C diffusion along the Σ17 (410)[001] symmetric tilt grain boundary in fcc Cu; DFT (r2SCAN) (remark: this method missed its lab check); ΔE_seg (reference: most stable solute site in bulk Cu, negative = segregation favored) -1.00 eV
Bi diffusion along the coincidence interface of Cu(111) with bcc Ta(110), surface cell ratio 14:10, misorientation 10.2°, Ta strain ε1 = 3.1%, ε2 = -2.7%; DFT (r2SCAN) (remark: this method missed its lab check; an idealized interface); ΔE_seg (reference: most stable solute site in bulk Cu, negative = segregation favored) -0.65 eV
F diffusion along the Cu(111)/N-terminated WC-type TaN(0001) coincidence interface, 4:3 coincidence cell, rotation angle 30°, TaN strained by -0.6% and -0.6%; DFT-PBEsol (remark: the same calculation in r2SCAN missed its lab check; an idealized interface; some host atoms leave their sites in the lowest form); ΔE_seg (reference: most stable solute site in bulk Cu, negative = segregation favored) -0.62 eV